Calculated properties

## monoclinic ordered SnS1.6Se0.4 [C2/m], 2D slab, 1L
HSE12+SOC results
E_vac − E_CBM: 4.9 eV

## trigonal SrSbAsO6 [P312], neutral As_{i}, 27-atom supercell, referenced to the pure elements
DFT (PBEsol) results
defect formation energy: 4.3 eV

## (100) tetragonal SrPdCuGe2 surface [I-4m2], thickness t = 8.6 Å
hybrid DFT (HSE06) results
near-Fermi-level density of states (DOS, window half-width ≈ 0.2 eV): 0.492 states/eV per atom

## monoclinic ordered PtS0.5Te1.5 [C2/m], 2D slab, 1L
r2SCAN+D3(BJ) results
cleaving energy: 0.4 J/m^2